With MS0, we obtain for a neutral Zr-on-Pd antisite in Zr2PdS4 [I41/amd] (28-atom cell, from the pure elements) (remark: doubtful: it includes the strain energy of another functional's geometry) a formation energy of -0.79 eV.
Calculations on RbLiCdS2 [C2/m] with HISS yield a mean electron effective mass of 0.30 electron masses.